First-principles data

- tetragonal Ti$_{5}$Ru$_{4}$Ga intermetallic (P4/mmm, tetragonal), Al$_{Ga}$ defect, 1 in every 4 substituted: DFT (PBEsol) energy of substitution 0.21 eV
- cubic La$_{4}$PoTe$_{3}$ (Pm$\bar{3}$m, cubic), Bi$_{Po}$ defect, 1 in every 4 substituted: hybrid DFT (HSE06) (remark: doubtful) energy of substitution 0.25 eV
- trigonal Ga$_{6}$P$_{5}$As (P31m, trigonal), N$_{P}$ defect (site 1 of 2), 1 in every 15 substituted: DFT (PBEsol) energy of substitution 0.91 eV
- hexagonal calcium rhodium arsenide CaRh$_{6}$As$_{4}$ (P$\bar{6}$m2, hexagonal), Bi$_{As}$ defect (9-fold site), 1 in every 12 substituted: MACE-MPA-0 (machine-learned potential) energy of substitution 1.67 eV
- double perovskite Ca$_{2}$AlTaO$_{6}$, N$_{O}$ defect (site 1 of 3), 1 in every 24 substituted: DFT (r2SCAN) energy of substitution 5.51 eV
- monoclinic cesium rubidium copper phosphide CsRb$_{3}$Cu$_{2}$P$_{2}$ (Pm, monoclinic), Ba$_{Cs}$ defect, 1 in every 4 substituted: DFT (r2SCAN) (remark: doubtful) energy of substitution 0.19 eV
- Sn8Ge7Si (P1), Al substituting for Ge (site 6 of 7), 1 in 14: PET-OMat-S (machine-learned potential) energy of substitution -0.06 eV
- tetragonal NbSi$_{4}$C$_{5}$ (I$\bar{4}$m2, tetragonal), B$_{C}$ defect (site 2 of 3), 1 in every 25 substituted: vdW-DF2 (remark: doubtful: it includes the strain energy of another functional's geometry) energy of substitution 0.97 eV
- trigonal In$_{4}$Ga$_{4}$P$_{3}$As$_{5}$ (P3m1, trigonal), S$_{P}$ defect (next to 3 Ga and 1 In), 1 in every 9 substituted: hybrid DFT (HSE06) (remark: doubtful: it includes the strain energy of another functional's geometry) energy of substitution 0.43 eV
- monoclinic beryllium cadmium zinc sulfide Be$_{2}$Cd$_{2}$Zn$_{3}$S$_{7}$ (Cm, monoclinic), In$_{Cd}$ defect (site 2 of 2), 1 in every 6 substituted: hybrid DFT (HSE06) (remark: doubtful: it includes the strain energy of another functional's geometry) energy of substitution 1.51 eV
- trigonal strontium silver copper antimonide SrAgCu$_{2}$Sb$_{2}$ (P$\bar{3}$m1, trigonal), La$_{Sr}$ defect, 1 in every 4 substituted: hybrid DFT (HSE06) energy of substitution -1.00 eV
- thortveitite (Sc2Si2O7) (C2/m), Ta substituting for Sc, 1 in 6: PET-OMat-S (machine-learned potential) energy of substitution 5.04 eV